Calculated properties

- Yb4Ni2C5(101) (Pmm2): r2SCAN (remark: on the YbNi2 side of (101), next to Ni and Yb) energy of dissociatively adsorbed H2 with adjacent fragments, using the r²SCAN functional -2.26 eV
- AlSbSe3(010) (Cmc2_1): r2SCAN (remark: on (010), nearest to Sb and Se) energy of dissociatively adsorbed H2 with adjacent fragments, using the r²SCAN functional 0.86 eV
- BiZr4Te3(001) (Pmmn): r2SCAN (remark: on (001), next to Zr) energy of dissociatively adsorbed H2 with adjacent fragments, using the r²SCAN functional 0.32 eV